Simulation summary

Crystal, Space group, Functional, Volume magnetization μ0M [T], Spin polarization of the density of states at the Fermi level [%]
NbFe8Al3, P3m1, DFT (r2SCAN), 1.26, -10